Computed values

When Al substituting for Pd in PdNiGe (space group P4/nmm) (1 in 8) is calculated with hybrid DFT (HSE06), the substitution energy is 2.13 eV.
When palladium substituting for niobium (Pd$_\text{Nb}$) in A15 Nb$_{3}$Rh (substitution level 1/24) is calculated with PET-OMat-S (machine-learned potential), the substitution energy is 0.30 eV.
We ran DFT (PBEsol) on mercury substituting for zinc (Hg$_\text{Zn}$) in tetragonal ZnCN$_{2}$ (space group I-42d) (substitution level 1/12) (remark: doubtful: the cell isn't fully relaxed) and found that its substitution energy is 2.24 eV.
We ran PET-OMat-S (machine-learned potential) on Zn substituting for In (site 2 of 5) in Sr2MgIn7 (space group P-4m2) (1 in 28) and found that its substitution energy is 0.05 eV.
When gold substituting for niobium (Au$_\text{Nb}$) in cation-ordered rocksalt Li$_{3}$NbO$_{4}$ (substitution level 1/4) is calculated with DFT (LDA) (remark: doubtful: it includes the strain energy of another functional's geometry), the substitution energy is 11.55 eV.
We ran hybrid DFT (HSE06) on sodium substituting for indium (Na$_\text{In}$) in α-CuInSe$_{2}$ (substitution level 1/8) (remark: doubtful: it includes the strain energy of another functional's geometry) and found that its substitution energy is 1.38 eV.
When silver substituting for bismuth (Ag$_\text{Bi}$) in rhombohedral GeBi$_{2}$Te$_{4}$ (space group R-3m) (substitution level 1/8) is calculated with r2SCAN+rVV10, the substitution energy is 1.31 eV.
When boron substituting for sulfur (B$_\text{S}$) (site 3 of 3) in monoclinic Pt$_{2}$S$_{3}$ (space group C2/m) (substitution level 1/18) is calculated with rVV10, the substitution energy is 1.15 eV.